DFT results

reaction Mo((CH3)3CN)2(N(CH3)2)2* → Mo((CH3)3CN)2(CH3NCH2)(N(CH3)2)* + H* on Mo(110) precovered with 11.4 Si per nm², cell cross-section 1.75 nm^2 | optB88-vdW//rev-vdW-DF2 (remark: the same calculation in rev-vdW-DF2 missed its lab check on clean surfaces' barriers; the barrier may be too high, as the path starts above the reactants' lowest state) | energy of the activated complex relative to the reactant in the gas phase -1.52 eV | transition-state destabilisation relative to the clean surface, both energies referenced to the gas (positive = less stable) 2.67 eV
NH3* → NH2* + H* on Ru(10-15) already carrying 5.9 × 10¹⁴ C2H5/cm², cell cross-section 1.35 nm^2 | r2SCAN+rVV10//rev-vdW-DF2 (remark: the same calculation in rev-vdW-DF2 missed its lab check on clean surfaces' barriers; the layer has a lower arrangement that the search missed; the layer rearranges into a higher form than its reference, and a lower one may exist; the search may have missed a lower arrangement of the layer; any barrier to entering the layer is left out) | energy of the activated complex relative to the reactant in the gas phase -0.02 eV